First-principles data

1. clean Ge(111)-(2×2) with adatoms, reaction In(CH3)3(g) → In(CH3)2* + CH3* (dissociative adsorption; In(CH3)2 goes to the Ge rest atom and CH3 to the Ge adatom) at an adatom and the nearest rest atom (bare Ge and bare Ge), 1.66 nm² surface cell: r2SCAN+rVV10 r(In-Ge), bond formed, in the product geometry 2.63 Å, r(C-Ge), bond formed, in the product geometry 1.98 Å